According to PBEsol, tetragonal Cs₂PbGeI₂Br₄ in No. 139 (remark: doubtful: the cell and its end members may not have kept one structure) has an energy of mixing ΔE_mix (reference states: Cs₂PbGeI₆ and Cs₂PbGeBr₆, both in space group Fm3̄m) of 6.182 meV atom⁻¹.